{"formula": "hydroxylated α-cristobalite SiO₂(101) with 4.9 single silanols per nm²", "case": "etch step (*O)3Si(OH) + HF(g) + NH3(g) → (*O)2SiF(OH) + *OH + NH3(g) (HF breaking the Si-O back bond, with NH3 as the proton's relay), surface unit cell of 1.63 nm²", "xc": "rev-vdW-DF2//r2SCAN+rVV10", "remark": "r2SCAN+rVV10 missed its lab check on barriers; a barrierless path may exist; a higher saddle may lie on the way; the saddle covers only a later part of the step", "transition-state energy (relative to the separated reactants) [eV]": -0.51}